Computed values

chalcopyrite LiInSe2 in I-42d
functional: PET-OMat-S (machine-learned potential)
volume: 27.1 Å3/atom

Y2Se3 in R-3m, on the lattice of La2Se3
functional: PBE+D3(BJ)
avg. NN distance r_NN: 2.872 angstrom
mean distance d_avg of the 6 nearest atoms from the Y site: 2.963 angstrom

ordered InTe0.125S0.125Se0.75 in R3m, biaxial ε_∥ = -3%, (0001) plane
functional: PBEsol+D3(BJ)
m_h* (harmonic average over directions): 0.223 m₀

Al2PAs in R3m
functional: GW (G0W0 from PBE)
calculated E_g^dir: 2.962 eV

Al4C2Ge in R3m
functional: PET-MAD-S 1.6 (machine-learned potential)
lowest zone-centre optic mode frequency (negative when imaginary): 67.27 cm⁻¹

Mn3Co6Al2Sb in P-3m1
functional: PET-OMat-S (machine-learned potential)
lowest zone-centre optic mode frequency (negative when imaginary): 102.0 cm⁻¹

Na2HgO2 in I4/mmm, sheared by +2.4% between the [100] and [001] axes
functional: PBE
remark: without LO-TO splitting
highest phonon wavenumber at q = 0 (without LO–TO splitting): 596 cm⁻¹

Li3SbO3 in I-43m
functional: SevenNet-l3i5 (machine-learned potential)
volume: 11.8 Å3/atom

MnPtPdNi5 in Pmmm
functional: r2SCAN
remark: doubtful: it includes the strain energy of another functional's geometry
ΔH_f: -0.11 eV/atom

ordered Ge1.5Si1.5N4 in Pm, biaxial ε_∥ = +1.6%, (001) plane
functional: r2SCAN
remark: doubtful
total energy per atom referenced to zero strain: 7.184 meV per atom

CsPbBr3 in Amm2
functional: PET-OMAD-S (machine-learned potential)
E − E(Pnma): 6.99 meV per atom

Ba3Mg2Ta3Sb10 in Amm2
functional: PBE
density ρ: 7.498 g/cm^3
avg. NN distance r_NN: 2.965 angstrom
lattice constant a: 6.484 angstrom
cell length b: 16.46 angstrom
c: 9.217 angstrom
d_avg (Ta site to first-shell neighbours): 3.180 angstrom

CaZn2Cu3 in Cmmm, uniaxial strain ε = +1.5% along [100]
functional: SevenNet-0 (machine-learned potential)
total energy per atom referenced to zero strain: 0.585 meV per atom
uniaxial tensile stress (negative in compression): 0.778 GPa

InGa2N3 in I-4m2, -2% uniaxial strain along [001]
functional: LDA
average electron effective mass: 0.09 m₀

ordered Cd0.5Zn0.5S in R3m
functional: r2SCAN
lowest zone-centre optic mode frequency (negative when imaginary): 34.15 cm⁻¹

Cs in Im-3m, +3% equibiaxial strain in (111), other strain components zero
functional: PBEsol
avg. NN distance r_NN: 5.201 angstrom
shortest center-to-vertex distance in the Cs coordination polyhedron: 5.201 angstrom
longest Cs–neighbour distance in the first coordination sphere: 5.340 angstrom

V2O5 in Cmmm, same cell size and shape as Ta2O5
functional: PBE
avg. NN distance r_NN: 1.903 angstrom
mean distance d_avg of the 6 nearest atoms from the V site: 2.030 angstrom

Ni4AuCuSn2 in Amm2, uniaxial strain ε = -1% along [100]
functional: PBEsol
lattice constant a: 4.262 angstrom
cell length b: 5.694 angstrom
c: 8.956 angstrom
density ρ: 11.20 g/cm^3
avg. NN distance r_NN: 2.562 angstrom
shortest center-to-vertex distance in the Cu coordination polyhedron: 2.547 angstrom

HfZr5N6 in C2/m, +2% equibiaxial strain in (100), other strain components zero
functional: PBEsol
average DOS within approximately ±0.4 eV of the Fermi level: 0.319 states/eV per atom
total energy per atom referenced to zero strain: 18.43 meV per atom
average in-plane stress (tensile positive): 11.83 GPa

ilmenite CdSnO3
functional: SevenNet-0 (machine-learned potential)
volume: 13.6 Å3/atom

MgZnGe2O6 in R3
functional: SevenNet-l3i5 (machine-learned potential)
B_0: 161 GPa

TiMoCo3Al3 in R-3m
functional: PBEsol
ΔH_f: -0.23 eV/atom

TaMo3Te8 in P-6m2
functional: LDA
remark: doubtful
average DOS within approximately ±0.4 eV of the Fermi level: 0.271 states/eV per atom

ZrS2, sheet
functional: PBEsol
E_vac − E_CBM: 5.34 eV

Ti2Ni2AlSb in R3m, biaxial ε_∥ = +0.8%, (0001) plane
functional: PET-OMat-S (machine-learned potential)
volume: 16.7 Å3/atom

SnSSe, two-dimensional crystal
functional: r2SCAN
remark: without LO-TO splitting
highest phonon wavenumber at q = 0 (without LO–TO splitting): 330 cm⁻¹

Ta3Nb3Ga2 in Pmm2, -3% uniaxial strain along [100], other dimensions held
functional: PBEsol
average DOS within approximately ±0.2 eV of the Fermi level: 1.196 states/eV per atom
total energy per atom referenced to zero strain: 17.42 meV per atom
uniaxial tensile stress (negative in compression): -11.47 GPa

LaIrP in I41md
functional: rev-vdW-DF2
average DOS within approximately ±0.2 eV of the Fermi level: 0.642 states/eV per atom

bcc V
functional: r2SCAN
average DOS within approximately ±0.2 eV of the Fermi level: 1.655 states/eV per atom
average electron speed at the Fermi level: 4.145 10⁵ m/s
Voigt–Reuss–Hill shear modulus: 29.82 GPa
E_Hill: 85.09 GPa
elastic stiffness c11: 280.9 GPa
elastic stiffness c12: 150.4 GPa
experimental value: shear modulus 46.4 GPa, Young's modulus 125 GPa, C11 230.98 GPa (single crystal, 300 K, adiabatic), C12 119 GPa (bcc)

PbSrHf2O6 in I-42m
functional: PBE0
calculated E_g: 5.34 eV

FeSbS2Te2 in P-6m2
functional: PBE
magnetic moment per atom: 0.27 Bohr magnetons per atom

LaNbSe4 in I4_1/a, biaxial ε_∥ = -2%, (001) plane
functional: PBE
calculated E_g^dir: 0.785 eV